rhombohedral Si3As5 (R-3m, #166), no spin by r2SCAN+rVV10 => enthalpy of formation -0.07 eV/atom
Ba7Ru3Nb4O21 (R3), double counting: following, bands: pbesol, kelvin: 600 by PBEsol+DMFT at 600 K => magnetic-ion character at the poorer band edge in DMFT, set to 0 if gapless or if a wide band determines the gap 0.00 %
Nb6Mn6BeGeSi2As2 (P3) by r2SCAN => shear modulus G 98 GPa, tensile modulus 244 GPa
triclinic SrNbO2 (P-1, #2) by r2SCAN => computed E_g 0.00 eV
spinel-type BeP2N4 by HSEsol => magnetic moment per atom 0.00 μB per atom
cubic LiFeGa2 (Fm-3m, #225) by r2SCAN => atomic volume 13.4 Å³/atom
monoclinic Be2Sc2CO3 (P21, #4) by r2SCAN => atomic volume 9.8 Å³/atom
monoclinic NaScGeS4 (C2/m, #12) by r2SCAN+rVV10 => atomic volume 23.3 Å³/atom
orthorhombic Zn3RuO5 (Pmm2, #25) by r2SCAN => enthalpy of formation -1.46 eV/atom
Cr2GaC (P63/mmc) by r2SCAN => enthalpy of formation -0.09 eV/atom
CaMg5Zn3P6 (P31m) by r2SCAN => computed E_g 1.48 eV
tetragonal Cs3SI (P4/nmm, #129) by r2SCAN => B_0 13 GPa
triclinic SrCoMoN3 (P-1, #2) by r2SCAN => atomic volume 15.0 Å³/atom
tetragonal TaAl (I41/amd, #141) by a learned potential, on a structure that the potential relaxed and DFT didn't => volume of the MLFF-optimized structure without DFT optimization 16.61 Å³/atom, energy of formation ΔE_f from a machine-learned interatomic potential at the geometry optimized with that potential rather than DFT -0.218 eV/atom, ML-potential decomposition energy (negative if stable, structure relaxed by the potential and not by DFT) 84 meV atom⁻¹ [observed: TaAl (phase not stated): formation enthalpy -19.2 kcal/mol (298 K)]
monoclinic HfTiSe3 (P21/m, #11) by r2SCAN+rVV10 => mass per unit volume 6.89 g/cm^3, atomization energy per atom 5.38 eV/atom, DOS at the Fermi level 0.267 per eV per atom
monoclinic Mg2Ga2O5 (C2/m, #12) by r2SCAN => enthalpy of formation -2.50 eV/atom
monoclinic Zn2GaSbN4 (P21/c, #14) by r2SCAN+rVV10 => enthalpy of formation -0.17 eV/atom
monoclinic CrTc2O2F7 (C2/c, #15) by r2SCAN+U => mass per unit volume 4.54 g/cm^3, formation energy ΔE_cp relative to the most competing phases 2 meV atom⁻¹
Zn2Ga2O5 (C2/m) by r2SCAN => computed min. direct gap 1.50 eV
TiMnRuGa (F-43m), (110) surface by r2SCAN+rVV10 => specific surface energy 2.16 J m-2
monoclinic Ba11Fe6O8(AsO4)8 (C2, #5) by r2SCAN => atomic volume 16.1 Å³/atom
triclinic Cu(OH)Br (P-1, #2) by r2SCAN+rVV10 => maximum on-site magnetic moment 0.61 μB, μ_0M 0.00 T, energetic preference for ferromagnetism over the lowest-lying alternative ordering -6 meV per magnetic atom
Pt3CuGe4 (Pm) by r2SCAN+rVV10 => shear modulus G 53 GPa, tensile modulus 141 GPa
rhombohedral Ca4RuO6 (R-3c, #167) by r2SCAN => maximum altermagnetic spin splitting 0.01 eV, mean altermagnetic spin-splitting energy ⟨ΔE⟩ 0.001 eV, altermagnetic (AM) stabilisation energy ΔE = min(E_non-AM) − min(E_AM) 4.0 meV per magnetic atom